DFT results

rubidium platinum germanide Rb2PtGe2 in P-3m1, No. 164
functional: GGA-PBE
lowest ω_opt(Γ) (< 0 if imaginary): 14.79 cm⁻¹

cesium potassium bromide CsKBr2 in P-3m1, No. 164, +1.5% biaxial strain in the (0001) plane
functional: GGA-PBE
lowest ω_opt(Γ) (< 0 if imaginary): 44.95 cm⁻¹
mean clamped-ion dielectric constant: 2.504